Computed values

Task: estimate the r2SCAN molecular dynamics result for a recoil event initiated on the carbon sublattice of silicon carbide (#216) (coordination 4 Si, 184-atom box, 0 K, recoil angle ≈3° to [111] and 68° to a PKA-to-neighbor bond vector, impact parameter b = 1.6 Å for Si 3.2 Å ahead).
Answer: farthest excursion of the struck atom (after a recoil of 24.8 eV) 5.96 Å

Q: What does r2SCAN molecular dynamics give for a recoil event initiated on the oxygen sublattice of alumina (corundum structure, PKA coordinated by 4 Al, 190-atom supercell at 0 K, recoil direction [1 -0.64 -0.36 -0.5], 54° from the direction to a bonded neighbor, impact parameter 0.7 Å with the O atom 2.6 Å ahead)?
A: The farthest excursion of the struck atom (after a recoil of 32.6 eV) is 3.82 Å and the farthest excursion of the struck atom (after a recoil of 35.7 eV) is 3.89 Å.